Calculated properties

compound & case & theory & remark & Fermi contact coupling A_iso of ¹⁷O [MHz] & principal ¹⁷O hyperfine coupling constant of smallest magnitude [MHz] & principal ¹⁷O hyperfine coupling constant of intermediate magnitude [MHz] & oxygen-17 principal hyperfine parameter A of largest magnitude [MHz] \\
\hline
amorphous Ga2O3 & O atom (neighbours Ga at 1.89 Å (which has 3 O), Ga at 1.91 Å (5 O), Ga at 2.22 Å (5 O), Ga at 2.32 Å (5 O); 3.08 Å from the defect) at an O vacancy holding one H (charge 0; as H on metal; the missing O was bonded to 3 Ga; nearest metals Ga at 1.7 Å, Ga at 1.8 Å, Ga at 2.1 Å, Ga at 3.4 Å and Ga at 3.4 Å) & DFT-r2SCAN & not checked against measurements; a learned potential made the glass; this form is never the stable one in HSE06 & -38.3 & -23.8 & -24.0 & -67.1 \\
amorphous 1:1:4 indium-gallium-zinc oxide & O atom (neighbours Zn at 1.93 Å (which has 4 O), Zn at 1.93 Å (4 O), Zn at 1.94 Å (3 O); 2.42 Å from the defect) at interstitial H (charge 0; as H on metal; nearest metals Zn at 1.8 Å, Zn at 1.8 Å, Ga at 3.1 Å, In at 3.1 Å and Zn at 3.2 Å) & HSE06 on r²SCAN geometries & a learned potential made the glass; the structure isn't a minimum in HSE06; this form is never the stable one in HSE06 & -33.9 & -6.5 & -6.7 & -88.6 \\
non-crystalline InGaZnO4 & O atom (neighbours Zn at 2.03 Å (which has 5 O), Zn at 2.09 Å (4 O), In at 2.15 Å (5 O), In at 2.27 Å (5 O); 2.82 Å from the defect) at an O vacancy (charge +1; the missing O was bonded to 3 In and 1 Ga; nearest metals In at 2.1 Å, In at 2.3 Å, Ga at 2.3 Å, In at 2.5 Å and Ga at 3.4 Å) & HSE06 on r²SCAN geometries & not checked against measurements; a learned potential made the glass; it may ionize in a larger cell; this form is never the stable one in HSE06 & -63.4 & -55.5 & -56.0 & -78.7 \\
a-In-Ga-O (cation ratio In:Ga = 1:1) & O atom (neighbours Ga at 1.88 Å (which has 4 O), In at 2.05 Å (5 O), In at 2.23 Å (6 O); 2.46 Å from the defect) at an O vacancy (charge +1; the missing O was bonded to 1 In and 2 Ga; nearest metals Ga at 1.7 Å, Ga at 2.0 Å, In at 2.3 Å, In at 3.5 Å and In at 3.5 Å) & HSE06 on r²SCAN geometries & not checked against measurements; a learned potential made the glass; this form is never the stable one in HSE06 & -62.7 & -52.1 & -52.8 & -83.3 \\
amorphous In-Ga oxide (In:Ga = 1:2) & O atom (neighbours Ga at 1.84 Å (which has 5 O), Ga at 1.90 Å (4 O), In at 2.23 Å (3 O); 3.61 Å from the defect) at an O vacancy holding one H (charge 0; as H on metal; the missing O was bonded to 1 In and 3 Ga; nearest metals Ga at 2.1 Å, In at 2.1 Å, Ga at 2.3 Å, Ga at 2.4 Å and Ga at 3.3 Å) & LAK on r²SCAN geometries & not checked against measurements; a learned potential made the glass; this form is never the stable one in HSE06 & -71.1 & -63.0 & -63.2 & -87.1 \\
a-Ga-Zn-O (cation ratio Ga:Zn = 1:2) & O atom (neighbours Ga at 1.83 Å (which has 3 O), Zn at 1.92 Å (4 O), Zn at 1.97 Å (4 O); 3.63 Å from the defect) at an O vacancy holding one H (charge 0; as H on metal; the missing O was bonded to 1 Ga and 3 Zn; nearest metals Ga at 2.0 Å, Zn at 2.0 Å, Zn at 2.3 Å, Zn at 2.6 Å and Ga at 3.5 Å) & DFT-r2SCAN & not checked against measurements; a learned potential made the glass; this form is never the stable one in HSE06 & -75.0 & -61.0 & -62.0 & -101 \\
amorphous In-Ga oxide (In:Ga = 2:1) & O atom (neighbours Ga at 1.84 Å (which has 3 O), Ga at 1.85 Å (4 O), In at 2.23 Å (5 O); 2.95 Å from the defect) at an O vacancy (charge +1; the missing O was bonded to 1 In and 2 Ga; nearest metals Ga at 1.8 Å, Ga at 2.1 Å, In at 2.3 Å, In at 3.1 Å and In at 3.5 Å) & HSE06 on r²SCAN geometries & not checked against measurements; a learned potential made the glass; it may ionize in a larger cell; this form is never the stable one in HSE06 & -48.8 & -39.8 & -40.0 & -66.5 \\
amorphous In-Ga-Zn oxide (In:Ga:Zn = 1:3:2) & O atom (neighbours Ga at 1.81 Å (which has 4 O), Ga at 1.84 Å (4 O), Zn at 1.97 Å (4 O); 2.55 Å from the defect) at interstitial H (charge 0; as H on metal; nearest metals Zn at 1.7 Å, Ga at 2.8 Å, Ga at 2.8 Å, Zn at 3.0 Å and Zn at 3.1 Å) & DFT-r2SCAN & a learned potential made the glass; the structure isn't a minimum in HSE06; this form is never the stable one in HSE06 & -56.2 & -47.0 & -47.1 & -74.6 \\